Simulation summary

CdHgSe2 (P3m1), neutral Hg vacancy (site 2 of 3), 36-atom cell, from the pure elements by MS1 (remark: doubtful: it includes the strain energy of another functional's geometry) => defect formation energy 2.35 eV
MgCd2ZnO4 (Cm), La substituting for Mg (site 1 of 2), 1 in 4 by rMS-RPBEl (remark: doubtful: it includes the strain energy of another functional's geometry) => substitution energy -1.80 eV
HfZrCu₆ (11-20) (#148), 3.7 Å film by r²SCAN => density of states within about 0.2 eV of the Fermi level 0.856 states/eV per atom
ZrGeO4 (I41/a), Ga substituting for Zr, 1 in 8 by SCAN+rVV10 (remark: doubtful: it includes the strain energy of another functional's geometry) => substitution energy 9.19 eV